Calculated properties

## Rh₆ScSn₄ (space group P6̄m2, hexagonal)
DFT-r2SCAN results
average QTAIM atomic volume of Sc: 13.1 Å³
average QTAIM atomic volume of Rh: 18.9 Å³
average QTAIM atomic volume of Sn: 17.2 Å³

## BCsS₃Tl₂ (space group P2₁/m, monoclinic)
r2SCAN+rVV10 results
average QTAIM atomic volume of Cs: 34.8 Å³
average QTAIM atomic volume of Tl: 31.3 Å³
average QTAIM atomic volume of B: 4.2 Å³
average QTAIM atomic volume of S: 30.3 Å³

## MnNiTe₄ (space group P2/m, monoclinic)
r2SCAN+rVV10 results
average QTAIM atomic volume of Ni: 12.6 Å³
average QTAIM atomic volume of Mn: 12.4 Å³
average QTAIM atomic volume of Te: 30.5 Å³

## Cu₅Ni₂Rh (space group Pbam, orthorhombic)
DFT-r2SCAN results
average QTAIM atomic volume of Ni: 11.2 Å³
average QTAIM atomic volume of Rh: 14.9 Å³
average QTAIM atomic volume of Cu: 11.0 Å³

## Cl₆MgPbRb₂ (space group Fm3̄m, cubic)
r2SCAN+rVV10 results
average QTAIM atomic volume of Rb: 31.2 Å³
average QTAIM atomic volume of Pb: 22.3 Å³
average QTAIM atomic volume of Mg: 5.4 Å³
average QTAIM atomic volume of Cl: 34.1 Å³

## Cs2MgU3O12 (space group R-3m)
DFT-r2SCAN results
average QTAIM atomic volume of Cs: 39.7 Å³
average QTAIM atomic volume of Mg: 4.7 Å³
average QTAIM atomic volume of U: 14.1 Å³
average QTAIM atomic volume of O: 16.5 Å³

## Ba2Mg12Al5 (space group R-3m)
DFT-r2SCAN results
average QTAIM atomic volume of Ba: 30.4 Å³
average QTAIM atomic volume of Mg: 12.9 Å³
average QTAIM atomic volume of Al: 47.9 Å³

## CTa₂ (space group P3̄1m, trigonal)
DFT-r2SCAN results
average QTAIM atomic volume of Ta: 15.0 Å³
average QTAIM atomic volume of C: 11.3 Å³

## Pd4Zn3Si (space group I4/mmm)
DFT-r2SCAN results
average QTAIM atomic volume of Pd: 16.4 Å³
average QTAIM atomic volume of Zn: 11.1 Å³
average QTAIM atomic volume of Si: 11.9 Å³

## CuGaIn (space group P4/nmm, tetragonal)
DFT-r2SCAN results
average QTAIM atomic volume of Cu: 15.8 Å³
average QTAIM atomic volume of In: 21.4 Å³
average QTAIM atomic volume of Ga: 17.8 Å³

## Cs₂CuF₁₂Ni₃ (space group R3̄m, rhombohedral)
r2SCAN+U results
average QTAIM atomic volume of Cs: 35.9 Å³
average QTAIM atomic volume of Cu: 7.0 Å³
average QTAIM atomic volume of Ni: 7.9 Å³
average QTAIM atomic volume of F: 13.4 Å³

## Ca₂CoF₆ (space group P2₁/c, monoclinic)
r2SCAN+U results
average QTAIM atomic volume of Ca: 11.8 Å³
average QTAIM atomic volume of Co: 8.9 Å³
average QTAIM atomic volume of F: 15.1 Å³

## NbTe₂ (space group P6̄m2, hexagonal)
r2SCAN+rVV10 results
average QTAIM atomic volume of Nb: 16.0 Å³
average QTAIM atomic volume of Te: 33.3 Å³

## ZrSe (space group P63/mmc)
DFT-r2SCAN results
average QTAIM atomic volume of Zr: 15.6 Å³
average QTAIM atomic volume of Se: 24.3 Å³

## AsBa₆Cl₃Se₂ (space group C2/m, monoclinic)
r2SCAN+rVV10 results
average QTAIM atomic volume of Ba: 29.9 Å³
average QTAIM atomic volume of As: 44.9 Å³
average QTAIM atomic volume of Se: 41.6 Å³
average QTAIM atomic volume of Cl: 33.9 Å³

## 3R-CS₂Ta₂
r2SCAN+rVV10 results
average QTAIM atomic volume of Ta: 11.3 Å³
average QTAIM atomic volume of C: 11.8 Å³
average QTAIM atomic volume of S: 22.6 Å³

## Br₆CePt (space group C2/m, monoclinic)
r2SCAN+rVV10 results
average QTAIM atomic volume of Ce: 19.0 Å³
average QTAIM atomic volume of Pt: 20.9 Å³
average QTAIM atomic volume of Br: 36.1 Å³

## Zr2Rh5Si (space group Pbam)
DFT-r2SCAN results
average QTAIM atomic volume of Zr: 11.7 Å³
average QTAIM atomic volume of Rh: 16.9 Å³
average QTAIM atomic volume of Si: 12.1 Å³

## Cs3NbPo4 (space group I-43m)
r2SCAN+rVV10 results
average QTAIM atomic volume of Cs: 42.4 Å³
average QTAIM atomic volume of Nb: 20.3 Å³
average QTAIM atomic volume of Po: 61.1 Å³

## MoNb₄Si₃ (space group I4/mcm, tetragonal)
DFT-r2SCAN results
average QTAIM atomic volume of Nb: 14.6 Å³
average QTAIM atomic volume of Mo: 15.7 Å³
average QTAIM atomic volume of Si: 16.9 Å³

## P₁₄PbZn (space group Pnma, orthorhombic)
DFT-r2SCAN results
average QTAIM atomic volume of Zn: 15.4 Å³
average QTAIM atomic volume of Pb: 27.7 Å³
average QTAIM atomic volume of P: 21.4 Å³

## In₂Pt₂RuSnY₃ (space group Amm2, orthorhombic)
DFT-r2SCAN results
average QTAIM atomic volume of Y: 15.2 Å³
average QTAIM atomic volume of Ru: 22.6 Å³
average QTAIM atomic volume of Pt: 28.6 Å³
average QTAIM atomic volume of In: 22.1 Å³
average QTAIM atomic volume of Sn: 23.3 Å³

## Cs₂NbRbTe₄ (space group I4̄2m, tetragonal)
r2SCAN+rVV10 results
average QTAIM atomic volume of Cs: 41.1 Å³
average QTAIM atomic volume of Rb: 31.9 Å³
average QTAIM atomic volume of Nb: 18.6 Å³
average QTAIM atomic volume of Te: 56.9 Å³

## Ag3Sn (space group Pmm2)
DFT-r2SCAN results
average QTAIM atomic volume of Ag: 18.4 Å³
average QTAIM atomic volume of Sn: 20.9 Å³